* L12 Ni3Ge in Pm-3m, (111) surface, 8.1 Å film: r2SCAN computed band gap 0.0 eV
* RhYF6 in R-3, Pt-for-Rh substitution (Pt_Rh), 1 in 4: r2SCAN lattice constant a 5.241 Å, lattice constant c 14.75 Å, mean distance from the doped site to its 6 nearest neighbours 2.059 Å, change in volume per atom 0.594 %
* MnPdSrGe2(100) in I-4m2, 6.4 Å film: HSE06 work function 3.5 eV
* GaAl6PAs6 in R3m, neutral As vacancy (site 2 of 6), 42-atom cell: r2SCAN mean outward shift of the defect site's first shell of neighbours -0.256 Å, largest shift of a host atom 0.416 Å
* CoRuHfSc(110) in P4mm, 8.9 Å film: r2SCAN (remark: doubtful) surface energy 2.3 J/m²
* CrMo2VN4(11-20) in P3m1, 4.2 Å film: HSE06 (remark: doubtful: it includes the strain energy of another functional's geometry) surface energy 2.9 J/m²
* BaSrZnP2 in Cmc21: HSE06 volume 27 Å³ per atom
* Al2Ir3Ta in P4/mmm, neutral Ta vacancy (V_Ta), 24-atom cell, from the pure elements: optB86b-vdW (remark: doubtful: it includes the strain energy of another functional's geometry) formation energy 3.7 eV
* Ga4Co2RuY in R-3m, Zn-for-Ga substitution (Zn_Ga) (13-fold site), 1 in 16: HSE06 substitution energy 0.8 eV
* silver tetrachloroaurate in C2/c, two-dimensional (2D) nanosheet, 2 layers: rVV10 computed band gap 0.6 eV
* CeCuOS in P4/nmm, neutral O vacancy, 32-atom cell, from the pure elements: SevenNet-l3i5 (machine-learned potential) formation energy 6.1 eV
* Bi3As5Se12 in Pm: revTPSS (remark: doubtful: it includes the strain energy of another functional's geometry) formation energy -0.2 eV per atom
* CuScY in I4mm: PET-OMat-S (machine-learned potential) bulk modulus 56 GPa
* AlAu in P63/mcm: HSEsol computed band gap 0.0 eV; vs measured: AlAu (phase not stated): band gap = 0 eV (metallic, no gap)
* Sc2TiVO6 in R3: revM06 (remark: not the ground state) computed widest gap near the Fermi level 3.687 eV, computed gap between filled and empty levels 3.687 eV, largest spin moment on one atom 2.615 μB
* ZnKSb in P63/mmc: HSE06 formation energy -0.5 eV per atom
* BaY3Ru in P63/mmc, neutral Y vacancy, 30-atom cell, from the pure elements: HSE06 (remark: doubtful: it includes the strain energy of another functional's geometry) formation energy 2.3 eV
* Sc3Te4 in C2/m, (110) surface, 3.9 Å film: MACE-MPA-0 (machine-learned potential) surface energy 0.4 J/m²
* ZnAlGa2Sc12 in Imm2: PET-OMAD-S (machine-learned potential) shear modulus (Hill average) 38.42 GPa, Young's modulus (Hill average) 95.40 GPa, highest zone-centre vibration of the computed cell 260.7 cm⁻¹, energy of mixing from Sc6GaAl and Sc6GaZn in the P-6m2 structure 0.166 meV/atom, Poisson's ratio (Hill average) 0.241, longitudinal speed of sound in a polycrystal 5.369 km/s
* Ag2HgSiSe3Te in Cm, (010) surface, 4.2 Å film: HISS+SOC ionization energy 6.0 eV
* L12 TiIr3 in Pm-3m, (111) surface, 11.1 Å film: PET-MAD-S 1.6 (machine-learned potential) surface energy 2.8 J/m²
* AlYCO in R-3m: PBEsol electron effective mass 0.37 electron masses
* Au2Pd8Te(110) in C2/m, 11.6 Å film: optB88-vdW density of states within about 0.2 eV of the Fermi level 0.923 states/eV per atom
* ScZr4Se8 in R-3m: HSE06 density of states within about 0.4 eV of the Fermi level 0.335 states/eV per atom